Rb3Ce(PO4)2 (space group P-3m1)
functional: r2SCAN+U
mean net atomic charge of Rb from Bader analysis: 0.88 e
mean net atomic charge of Ce from Bader analysis: 2.25 e
mean net atomic charge of P from Bader analysis: 3.85 e
mean net atomic charge of O from Bader analysis: -1.57 e

La(CO₃)(OH) (space group #19)
functional: r2SCAN
mean net atomic charge of La from Bader analysis: 2.29 e
mean net atomic charge of H from Bader analysis: 0.59 e
mean net atomic charge of C from Bader analysis: 2.36 e
mean net atomic charge of O from Bader analysis: -1.31 e

Al₃SbV₁₂ (space group #47)
functional: r2SCAN
mean net atomic charge of V from Bader analysis: 0.21 e
mean net atomic charge of Al from Bader analysis: -0.35 e
mean net atomic charge of Sb from Bader analysis: -1.42 e

Ga₁₆Hf₆Rh₇ (space group #225)
functional: r2SCAN
mean net atomic charge of Hf from Bader analysis: 1.41 e
mean net atomic charge of Rh from Bader analysis: -1.20 e
mean net atomic charge of Ga from Bader analysis: 0.00 e

ordered Ba₀.₅Sr₀.₅MgIn (space group #164)
functional: r2SCAN
mean net atomic charge of Ba from Bader analysis: 1.22 e
mean net atomic charge of Sr from Bader analysis: 1.25 e
mean net atomic charge of Mg from Bader analysis: 1.04 e
mean net atomic charge of In from Bader analysis: -2.27 e

As₃Hf₂KO₁₂ (space group #167)
functional: r2SCAN
mean net atomic charge of K from Bader analysis: 0.90 e
mean net atomic charge of Hf from Bader analysis: 2.84 e
mean net atomic charge of As from Bader analysis: 2.94 e
mean net atomic charge of O from Bader analysis: -1.28 e

CdF₈Tl₆ (space group #148)
functional: r2SCAN
mean net atomic charge of Tl from Bader analysis: 0.81 e
mean net atomic charge of Cd from Bader analysis: 1.47 e
mean net atomic charge of F from Bader analysis: -0.79 e

Ba4Nb4O11 (space group Cmmm)
functional: r2SCAN
mean net atomic charge of Ba from Bader analysis: 1.50 e
mean net atomic charge of Nb from Bader analysis: 2.18 e
mean net atomic charge of O from Bader analysis: -1.34 e

NPdTi₆ (space group #2)
functional: r2SCAN
mean net atomic charge of Ti from Bader analysis: 0.71 e
mean net atomic charge of Pd from Bader analysis: -2.28 e
mean net atomic charge of N from Bader analysis: -1.97 e

AuCTi₂Zr (space group #123)
functional: r2SCAN
mean net atomic charge of Zr from Bader analysis: 1.74 e
mean net atomic charge of Ti from Bader analysis: 1.47 e
mean net atomic charge of Au from Bader analysis: -2.38 e
mean net atomic charge of C from Bader analysis: -2.29 e

GeMnPt₂ (space group #63)
functional: r2SCAN
mean net atomic charge of Pt from Bader analysis: -0.80 e
mean net atomic charge of Mn from Bader analysis: 1.05 e
mean net atomic charge of Ge from Bader analysis: 0.55 e

IrLa₄Ru (space group #65)
functional: r2SCAN
mean net atomic charge of La from Bader analysis: 1.07 e
mean net atomic charge of Ru from Bader analysis: -2.07 e
mean net atomic charge of Ir from Bader analysis: -2.22 e

O₁₀Ru₃Sr₂ (space group #2)
functional: r2SCAN
mean net atomic charge of Sr from Bader analysis: 1.69 e
mean net atomic charge of Ru from Bader analysis: 2.16 e
mean net atomic charge of O from Bader analysis: -0.99 e

CaPRu (space group #129)
functional: r2SCAN
mean net atomic charge of Ca from Bader analysis: 1.29 e
mean net atomic charge of Ru from Bader analysis: -0.29 e
mean net atomic charge of P from Bader analysis: -1.00 e

Ga₄MgPd₃Sr₂ (space group #115)
functional: r2SCAN
mean net atomic charge of Sr from Bader analysis: 1.39 e
mean net atomic charge of Mg from Bader analysis: 1.45 e
mean net atomic charge of Pd from Bader analysis: -1.09 e
mean net atomic charge of Ga from Bader analysis: -0.24 e

SrSe4Br6 (space group P-1)
functional: r2SCAN+rVV10
mean net atomic charge of Sr from Bader analysis: 1.59 e
mean net atomic charge of Se from Bader analysis: 0.31 e
mean net atomic charge of Br from Bader analysis: -0.47 e